{"formula": "the reaction CH3OH* → CH3O* + H* on Ru(0001) precovered with 1.9 (EtCp) per nm²", "case": "1.59 nm² cell", "xc": "harmonic transition-state theory on optB88-vdW//rev-vdW-DF2", "remark": "the same calculation in rev-vdW-DF2 missed its lab check on clean surfaces' barriers", "log10 of the forward rate constant in s⁻¹ (200 °C)": 6.9, "log10 of the forward rate constant in s⁻¹ (300 °C)": 7.8, "log10 of the forward rate constant in s⁻¹ (400 °C)": 8.4, "log10 of the backward rate constant in s⁻¹ (300 °C, per site at unit coverages)": 2.7}
{"formula": "amorphous SiO2 surface model (OH coverage = 4.1 nm⁻²)", "case": "band of the antisymmetric Si-C stretch of CH3 bonded to Si (mixed with the skeletal bend at Si bonded to two C, Cl and O; rock of CH3 bonded to Si; one mode per cell) at the reacting site after the step O-H* + SiMe3Cl → O-SiMe2Cl* + CH4, lateral cell size 1.5 nm²", "xc": "rev-vdW-DF2", "remark": "such values missed their lab check in r2SCAN+rVV10; one small patch, and a learned potential made the glass; the product may have lower forms", "harmonic wavenumber [cm-1]": 795}